Formula; Case; Theory; Remark; pK_a at 25 °C
the aqueous equilibrium [Ce(HO2)2(H2O)5]⁺ ⇌ [Ce(HO2)2(OH)(H2O)3] + H2O + H⁺; ligand, in any protonation state: peroxide; PBE0-D3(BJ)/SMD//B3LYP-D4 with 12 explicit outer waters; "the same calculation in ωB97M-V/SMD missed its lab check; the method's mean absolute error on like measurements is 2.2 log units"; 9.3